Computed values

HSE gives K3O8Ta [#121] a volume per atom of 15.6 Å^3/atom. r²SCAN predicts that Ge3Hf3Zr2 [#63] has a volume per atom of 19.3 Å^3/atom. HSE gives Ag2GaAlO4 [Pc] a volume per atom of 13.3 Å^3/atom. r2SCAN+U gives Ca2MnO6W [#14] a volume per atom of 12.0 Å^3/atom.